DFT results

1. fully strained (unrelaxed in-plane) epitaxial Co layer on Pd(110): PBEsol (remark: the same calculation in r2SCAN+rVV10 missed its lab check on wetting; two layers have merged into one denser, buckled layer) incremental formation energy per atom of layer 3 vs. unstrained bulk metal -0.34 eV
2. pseudomorphic Ag on Pd(100): rev-vdW-DF2 (remark: the same calculation in r2SCAN+rVV10 missed its lab check on wetting) incremental formation energy per atom of layer 3 vs. unstrained bulk metal 0.02 eV
3. epitaxial Zr film lattice-matched in plane to bare cubic TaN(100): PBEsol (remark: the same calculation in r2SCAN+rVV10 missed its lab check on wetting; a layer relaxed to another structure in this method; a soft, vacancy-free slab, unlike the real crystal; the slab's layers can slide, which moves energies by 0.2 eV) incremental formation energy per atom of layer 3 vs. unstrained bulk metal -0.15 eV
4. pseudomorphic Ni on Au(111): r2SCAN+rVV10 (remark: this method missed its lab check on wetting) incremental formation energy per atom of layer 3 vs. unstrained bulk metal 0.52 eV
5. fully strained (unrelaxed in-plane) epitaxial Zn layer on Al(110): r2SCAN+rVV10 (remark: this method missed its lab check on wetting; two layers have merged into one denser, buckled layer) incremental formation energy per atom of layer 3 vs. unstrained bulk metal -0.06 eV
6. pseudomorphic Ta on Ti(0001): rev-vdW-DF2 (remark: the same calculation in r2SCAN+rVV10 missed its lab check on wetting; the slab's magnetism may be an artefact; a layer relaxed to another structure in this method) incremental formation energy per atom of layer 3 vs. unstrained bulk metal 0.12 eV
7. fully strained (unrelaxed in-plane) epitaxial Os layer on Ag(110): PBEsol (remark: the same calculation in r2SCAN+rVV10 missed its lab check on wetting; two layers have merged into one denser, buckled layer) incremental formation energy per atom of layer 3 vs. unstrained bulk metal 0.82 eV
8. pseudomorphic V on the (100) surface of fcc Co: r2SCAN+rVV10 (remark: this method missed its lab check on wetting) incremental formation energy per atom of layer 3 vs. unstrained bulk metal 0.13 eV
9. fully strained (unrelaxed in-plane) epitaxial Mo layer on Au(110): RPBE (remark: the same calculation in r2SCAN+rVV10 missed its lab check on wetting) incremental formation energy per atom of layer 3 vs. unstrained bulk metal -0.24 eV
10. epitaxial Rh film lattice-matched in plane to bare cubic TaN(100): RPBE (remark: the same calculation in r2SCAN+rVV10 missed its lab check on wetting; includes a change of the substrate itself; a form with a torn or sheared substrate is lower; a soft, vacancy-free slab, unlike the real crystal; the slab's layers can slide, which moves energies by 0.2 eV) incremental formation energy per atom of layer 3 vs. unstrained bulk metal 0.07 eV
11. pseudomorphic Pb on Mg(0001): rev-vdW-DF2 (remark: the same calculation in r2SCAN+rVV10 missed its lab check on wetting; a layer relaxed to another structure in this method) incremental formation energy per atom of layer 3 vs. unstrained bulk metal 0.18 eV
12. fully strained (unrelaxed in-plane) epitaxial Fe layer on Co(0001): rev-vdW-DF2 (remark: the same calculation in r2SCAN+rVV10 missed its lab check on wetting) incremental formation energy per atom of layer 3 vs. unstrained bulk metal 0.15 eV
13. epitaxial Ag film lattice-matched in plane to bare cubic TaN(100): RPBE (remark: the same calculation in r2SCAN+rVV10 missed its lab check on wetting; a soft, vacancy-free slab, unlike the real crystal; the slab's layers can slide, which moves energies by 0.2 eV) incremental formation energy per atom of layer 3 vs. unstrained bulk metal 0.01 eV
14. fully strained (unrelaxed in-plane) epitaxial Au layer on Pd(100): r2SCAN+rVV10 (remark: this method missed its lab check on wetting; the slab's magnetism may be an artefact) incremental formation energy per atom of layer 3 vs. unstrained bulk metal 0.03 eV
15. fully strained (unrelaxed in-plane) epitaxial Fe layer on Au(110): rev-vdW-DF2 (remark: the same calculation in r2SCAN+rVV10 missed its lab check on wetting; two layers have merged into one denser, buckled layer) incremental formation energy per atom of layer 3 vs. unstrained bulk metal -0.22 eV
16. pseudomorphic Pt on Al(110): PBEsol (remark: the same calculation in r2SCAN+rVV10 missed its lab check on wetting; the first layer mixes with or tears the substrate; a layer relaxed to another structure in this method; a form with a torn or sheared substrate is lower; includes a change of the substrate itself) incremental formation energy per atom of layer 3 vs. unstrained bulk metal -0.05 eV